Calculated properties

## NbZr5CN5 in No. 123, neutral Nb antisite on the Zr site (next to 1 C and 5 N), 48-atom cell
r2SCAN+D3(BJ) results
density of states within about 0.4 eV of the Fermi level: 0.290 states/eV per atom

## Rh5Ti2Si in No. 55, substitutional Ta on the Ti site, 25% Ta
HSE06 results
density of states within about 0.4 eV of the Fermi level: 0.239 states/eV per atom

## W2Ta2S3Se5 in No. 6, neutral Se interstitial, 24-atom cell
rev-vdW-DF2 results
remark: doubtful: the cells may differ in a second way, such as a distortion that only some of them made, so their differences needn't come from the stated change
density of states within about 0.4 eV of the Fermi level: 0.327 states/eV per atom

## NbZr3N4 in No. 166, substitutional Mo on the Nb site, 1 in 4
SG4 results
density of states within about 0.4 eV of the Fermi level: 0.350 states/eV per atom

## In in Im-3m
PBEsol results
density of states within about 0.4 eV of the Fermi level: 0.493 states/eV per atom

## YAu2Al3 in P6/mmm, neutral Al vacancy, 54-atom cell
r2SCAN results
density of states within about 0.4 eV of the Fermi level: 0.280 states/eV per atom

## SrRhAs in P63/mmc, neutral As interstitial, 24-atom cell
HSE06 results
density of states within about 0.4 eV of the Fermi level: 0.462 states/eV per atom

## Mo5VGe2 in No. 115
rMS-RPBEl results
density of states within about 0.4 eV of the Fermi level: 0.505 states/eV per atom

## RhZrMg in No. 62, substitutional Ir on the Rh site, 1 in 8
optB86b-vdW results
density of states within about 0.4 eV of the Fermi level: 0.612 states/eV per atom

## PtCoWTi in No. 47, substitutional Pb on the Pt site, 1 in 8
HSE06 results
density of states within about 0.4 eV of the Fermi level: 0.541 states/eV per atom

## CoCr2 in No. 139, neutral Co vacancy, 27-atom cell
r2SCAN results
density of states within about 0.4 eV of the Fermi level: 0.885 states/eV per atom

## AgPdCa4 in No. 124, substitutional Ni on the Pd site, 1 in 4
HSEsol results
density of states within about 0.4 eV of the Fermi level: 0.566 states/eV per atom

## Sn4AgPt2 in No. 166, substitutional Sb on the Sn site (4-fold site), 1 in 16
HSE06 results
density of states within about 0.4 eV of the Fermi level: 0.309 states/eV per atom

## ordered Ge2.5Si2.5C in No. 1, substitutional P on the Si site (site 5 of 5), 1 in 10
LDA results
density of states within about 0.4 eV of the Fermi level: 0.224 states/eV per atom

## aluminum in No. 213
HSE06 results
remark: doubtful
density of states within about 0.4 eV of the Fermi level: 0.338 states/eV per atom

## ZnPd2Ti in No. 139, substitutional Nb on the Ti site, 1 in 8
PBEsol results
remark: doubtful: the average over energy may be far from the value at the Fermi level itself, and can even change the other way
density of states within about 0.4 eV of the Fermi level: 0.723 states/eV per atom